Calculated properties

Formula  Space group  Case  Theory  Calculated energy of the absorption threshold above the fundamental gap [eV]  Calculated Kane energy E_P of the lowest direct interband transition [eV]  Variation of the optical absorption onset with polarisation [eV]  abs. coeff. (589 nm) [per μm]  Photovoltaic efficiency limit for an absorber thickness of 500 nm [%]  589 nm refractive index
scandium carbodiimide  C2/m  gap: own, wavelength: 589, thickness: 500  DFT (r2SCAN)  0.32  0.59  0.16  0.00  1.3  2.30